Computed values

Crystal & System & Functional & Remark & Result \\
\hline
hydroxylated α-Al2O3(0001), with 15.3 bridging OH per nm² & reaction O-H* + SiHCl3 → O-SiHCl2* + HCl (first ligand exchange), 1.37 nm² cell & r2SCAN+rVV10 & - & zero-point energy correction to the activation energy from the adsorbed state -0.01 eV; ΔZPE of the transition state relative to the separated reactants 0.00 eV; zero-point vibrational contribution to ΔE$_{ads}$ in the pre-reaction state 0.01 eV; zero-point vibrational energy (ZPVE) correction to the reaction energy between separated reactants and separated products -0.12 eV \\
clean Si(001)-(2×1) & reaction NH3(g) → NH2* + H* (dissociative adsorption) at the two atoms of one dimer (bare Si and bare Si), A = 2.36 nm² per surface cell & r2SCAN+rVV10 & - & zero-point energy correction to the activation energy from the adsorbed state -0.20 eV; ΔZPE of the transition state relative to the separated reactants -0.06 eV; zero-point vibrational contribution to ΔE$_{ads}$ in the pre-reaction state 0.14 eV; change in the product's energy relative to the separated reactants on including ZPE 0.00 eV \\
Cl-covered Si(001)-2×1, strained by +1.5% in its plane & reaction Sn (second layer) + Si (top layer) → Sn (top layer) + Si (second layer) (direct exchange between the top two layers; the two bonded atoms swap places directly, with no adatom or vacancy to help), 2.44 nm² cell & r2SCAN+rVV10 & - & zero-point correction to the activation barrier -0.05 eV; difference in zero-point energy between products and reactants (products minus reactants) -0.01 eV \\
β-Si$_3$N$_4$ (0001) surface with NH$_2$ and NH densities of 6.0 and 6.0 nm⁻², respectively & reaction N-H* + SiMe(NMe2)3 → N-SiMe(NMe2)2* + HNMe2 (first ligand exchange), A = 1.50 nm² per surface cell & r2SCAN+rVV10 & - & zero-point energy correction to the activation energy from the adsorbed state 0.06 eV; ΔZPE of the transition state relative to the separated reactants 0.08 eV; zero-point vibrational contribution to ΔE$_{ads}$ in the pre-reaction state 0.02 eV; zero-point vibrational energy (ZPVE) correction to the reaction energy between separated reactants and separated products -0.01 eV \\
SiO$_2$(101) surface (α-cristobalite) bearing 4.9 OH/nm² as single silanols & reaction O-Mo(NtBu)2(NMe2)* + H2S → O-Mo(NtBu)2(SH)* + HNMe2 (co-reactant's ligand exchange; following O-H* + Mo(NtBu)2(NMe2)2 → O-Mo(NtBu)2(NMe2)* + HNMe2; the grafted Mo is bonded to one O of the surface), A = 1.63 nm² per surface cell & r2SCAN+rVV10 & - & zero-point correction to the activation barrier (from an intermediate) 0.02 eV; ΔZPE of the transition state relative to the separated reactants 0.02 eV; zero-point vibrational contribution to ΔE$_{ads}$ in the pre-reaction state 0.07 eV; zero-point vibrational energy (ZPVE) correction to the reaction energy between separated reactants and separated products 0.12 eV \\
bare MgO(100) facet & reaction SiMe3(NMe2) → SiMe3* + NMe2* (dissociative adsorption), A = 1.41 nm² per surface cell & r2SCAN+rVV10 & the saddle covers only part of the step & zero-point energy correction to the activation energy from the adsorbed state -0.04 eV; ΔZPE of the transition state relative to the separated reactants -0.05 eV \\
Ge(100)-(2×1), with one Br on each dimer atom & etch step (*Ge)2(*GeBr)GeBr + HBr(g) → (*Ge)2GeBr2 + *GeHBr (HBr breaking the Ge-Ge dimer bond), 1.28 nm² cell & r2SCAN+rVV10 & - & ZPE correction to the activation energy from the adsorbed state -0.07 eV; ZPE(TS) − ZPE(separated reactants) -0.06 eV; vibrational zero-point correction to ΔE$_{ads}$ of the unreacted molecule 0.01 eV; zero-point term in the energy of reaction, referenced to the separated reactants 0.06 eV \\
bare monoclinic HfO$_2$(-111) & reaction MoCl5 → MoCl4* + Cl* (dissociative adsorption), A = 1.31 nm² per surface cell & r2SCAN+rVV10 & - & zero-point energy correction to the activation energy from the adsorbed state 0.00 eV; ΔZPE of the transition state relative to the separated reactants 0.03 eV; zero-point vibrational contribution to ΔE$_{ads}$ in the pre-reaction state 0.03 eV; change in the product's energy relative to the separated reactants on including ZPE 0.04 eV \\
bare aluminum (111) facet & etch step NF3(g) → F (on 1 Al) + NF2 (on 2 Al) (NF3 breaking its N-F bond), surface area of 1.10 nm² per cell & r2SCAN+rVV10 & - & zero-point correction to the activation barrier from the adsorbed state -0.05 eV; zero-point correction to the apparent activation barrier, measured from the separated reactants -0.05 eV; change in zero-point energy on adsorption, before reaction 0 eV; zero-point correction to ΔE$_r$, infinitely separated reactants to product -0.05 eV \\
Si(110) surface with its remaining dangling bonds terminated by H & reaction SiH2CH3* → SiH* + CH4(g) (elimination from an adsorbed fragment; the group's CH3 leaves with one of its own H atoms) at two bonded surface atoms (Ge-SiH2CH3 and Ge-H), A = 1.25 nm² per surface cell & r2SCAN+rVV10 & - & zero point energy correction to the activation barrier from the path's start -0.07 eV; zero-point energy correction to the reaction energy to the separated products -0.03 eV \\
bare Si(001)-(2×1) surface, biaxial strain +3.0% & reaction C (second layer) + Si (top layer) → C (top layer) + Si (second layer) (direct exchange between the top two layers; the two bonded atoms swap places directly, with no adatom or vacancy to help), A = 2.51 nm² per surface cell & r2SCAN+rVV10 & a bare dimer is flat rather than buckled in some state; a structure isn't fully relaxed; its electronic state is in doubt; on this stretched face a flat dimer may be lower; the path was followed in a higher electronic state; the surface rearranged as it relaxed & zero-point correction to the activation barrier (from an intermediate) -0.01 eV \\
bare InAs(110) surface & reaction Te (adatom) + As (top layer) → Te (top layer) + As (adatom) (an adatom's exchange into the top layer), A = 1.57 nm² per surface cell & r2SCAN+rVV10 & - & zero-point correction to the activation barrier -0.01 eV; difference in zero-point energy between products and reactants (products minus reactants) 0.00 eV \\